Simulation summary

1. ZnSn2 (Fm-3m), neutral H in an interstitial position, 24-atom cell, Sn-rich: vdW-DF3-opt1 (remark: doubtful: it includes the strain energy of another functional's geometry) E_f 0.96 eV
2. PdNi5 (11-20) (P-6m2), 5.1 Å film: N12 D(E) averaged from about 0.2 eV below to about 0.2 eV above EF 1.839 states/eV per atom, spin polarisation of the electronic states near the Fermi level -80.60 %, highest spin moment of any atom 0.745 Bohr magnetons
3. V11Cr (Cmmm): r²SCAN D(E) averaged from about 0.4 eV below to about 0.4 eV above EF 1.493 states/eV per atom
4. Hf2Co12Si7 (P-6), neutral Hf vacancy (18-fold site), 42-atom cell: r²SCAN (remark: doubtful: the cells may be in different spin or electronic states, so their differences needn't come from the stated change) mean outward NN displacement Δr around the defect -0.014 Å, largest displacement magnitude among host-lattice atoms 0.141 Å
5. Ti5Co3 (P4/mmm), Pd substituting for Co (13-fold site), 1 in 12: r²SCAN length of lattice vector a 3.002 Å, c 12.74 Å, mean dopant-site bond length (CN = 13) 2.795 Å, relative variation of the volume per atom 1.145 %
6. TaMoN (11-20) (R3m), 5.9 Å film: rev-vdW-DF2 (remark: doubtful: it includes the strain energy of another functional's geometry) γ_surf 2.84 J m-2
7. Ag3CuIn (100) (Pnma), 7.0 Å film: r²SCAN D(E) averaged from about 0.2 eV below to about 0.2 eV above EF 0.300 states/eV per atom
8. Sr3AgIn (Cmcm): PBEsol bulk elastic modulus 24 GPa
9. Sc3Pd2Cu (110) (P4/mmm), 4.6 Å film: PBEsol D(E) averaged from about 0.2 eV below to about 0.2 eV above EF 0.893 states/eV per atom
10. NbVGe2Sb2 (P4mm), neutral Sb antisite on the vanadium site, 24-atom cell, from the pure elements: MACE-MPA-0 (machine-learned potential) E_f 3.05 eV
11. MnRhTe, (110) thin film, about 11 Å thick (on the ordered crystal's own axes), with Cd for the outermost Mn: optB88-vdW D(E) averaged from about 0.2 eV below to about 0.2 eV above EF 0.522 states/eV per atom, spin polarisation of the electronic states near the Fermi level 57.94 %, highest spin moment of any atom 3.642 Bohr magnetons
12. Mn3Fe9CoNi2 (Cm): PBEsol (remark: doubtful) net magnetic moment μ 0.14 μB/atom
13. HfZrVS6 (R3), sheet, 1 layer: LDA net magnetic moment μ 0.11 μB/atom
14. ordered Hg0.6Zn0.4Te (100) (Imm2), 4.5 Å film: HSE12 (remark: doubtful: it includes the strain energy of another functional's geometry) γ_surf 0.14 J m-2
15. Sr2CaBN3 (P4/mmm): r2SCAN+SOC effective mass of electrons 0.33 m₀
16. Sr2SiS4 (P21/m), Bi substituting for S (site 2 of 3), 1 in 16: EV93 total spin magnetic moment of the cell 1 Bohr magnetons, highest spin moment of any atom 0.377 Bohr magnetons
17. HgSbAs (R3m): PBEsol length of lattice vector a 3.896 Å, c 17.87 Å, density ρ 8.427 g/cm³, nearest-neighbor distance averaged over all atoms 2.834 Å, shortest interatomic contact 2.728 Å
18. Tl2RuCl2Br4 (001) (C2/m), 11.6 Å film: HSE06 computed energy gap 1.23 eV
19. HfRh4NiZn2 (P4/mmm), neutral Ni antisite on the Hf site, 32-atom cell, from the pure elements: PET-OMat-S (machine-learned potential) E_f 3.15 eV
20. LaCoH6 (R-3m), Ba substituting for La, 1 in 4: PBEsol substitution energy 2.80 eV
21. Sc5In2Al (100) (I4/mmm), 6.7 Å film: LDA D(E) averaged from about 0.2 eV below to about 0.2 eV above EF 1.461 states/eV per atom
22. CaAu2In2, (100) film, about 9 Å thick (on the ordered crystal's own axes), with Ge for the outermost In: HSE06 (remark: doubtful) D(E) averaged from about 0.2 eV below to about 0.2 eV above EF 0.459 states/eV per atom
23. InAl5As6 (R3), neutral As vacancy (site 1 of 4), 24-atom cell, from the pure elements: MACE-MPA-0 (machine-learned potential) E_f 3.80 eV
24. YbPdBi (F-43m), (110) surface, 9.4 Å film: HSE06 WF 3.80 eV
25. Na3AuIn2 (Fd-3m), neutral In vacancy, 24-atom cell: r²SCAN D(E) averaged from about 0.4 eV below to about 0.4 eV above EF 0.359 states/eV per atom
26. Ag2CdSiS4 (Pmn21), Ni substituting for Cd, 1 in 4: HSE06 length of lattice vector a 7.682 Å, cell parameter along the b axis 7.031 Å, c 6.542 Å, mean dopant-site bond length (CN = 4) 2.356 Å, relative variation of the volume per atom -1.924 %
27. Cd5HgTe6 (R3), neutral Te vacancy (site 4 of 4), 24-atom cell: HSE06 computed largest eigenvalue gap in the neighborhood of the Fermi level 1.456 eV, computed energy gap between occupied and unoccupied states 1.456 eV
28. SnTaO3 (C2): HSE06 (remark: doubtful: the gap is so narrow that the bands may be crossed or inverted) computed Eg (direct) 0.216 eV
29. MgRuIrGe (110) (F-43m), 6.4 Å film: SevenNet-l3i5 (machine-learned potential) γ_surf 1.47 J m-2
30. Hf2Zn (100) (I4/mmm), 6.4 Å film: HSE06 (remark: doubtful: it includes the strain energy of another functional's geometry) γ_surf 2.11 J m-2
31. Cs2TlMnCl6 (110) (Fm-3m), 7.5 Å film: PBEsol γ_surf 0.17 J m-2
32. Mo8Cr (110) (I4/mmm), 13.1 Å film: vdW-DF-C09 computed energy gap 0.00 eV